| formula | space group | method | remark | enthalpy of formation [eV atom⁻¹] | experiment |
|---|---|---|---|---|---|
| orthorhombic ordered HfZr0.5Ti0.5N | Amm2, no. 38 | r2SCAN+D3(BJ) | - | -1.4 | - |
| rhombohedral In2Ga2P3Bi | R3m, no. 160 | LDA | doubtful: it includes the strain energy of another functional's geometry | -0.1 | - |
| tetragonal NaAlSe2 | I-42d, no. 122 | r2SCAN | - | -1.2 | - |
| LaInAlSn | Pmmm | LDA | - | -0.5 | - |
| ZrTi2VN4 | R3m | r2SCAN | - | -1.7 | - |
| ZrAgAu | I4mm | r2SCAN | - | -0.4 | - |
| monoclinic ordered Hf0.5Zr0.5S1.5Te0.5 | Cm, no. 8 | vdW-DF-C09 | doubtful: it includes the strain energy of another functional's geometry | -1.6 | - |
| HfTiTaPd | P4mm | SOGGA11 | - | -0.3 | - |
| hexagonal YVB4 | P6/mmm, no. 191 | RPA@r2SCAN | - | -0.7 | - |
| orthorhombic ordered Sc0.2In0.4Ga0.4N | Imm2, no. 44 | HSE06 | - | -0.5 | - |
| BaSiF6 | R-3m | TM | - | -3.7 | formation enthalpy -2894 kJ/mol (298 K) |
| trigonal SrInGeH | P3m1, no. 156 | vdW-DF3-opt2 | - | -0.4 | - |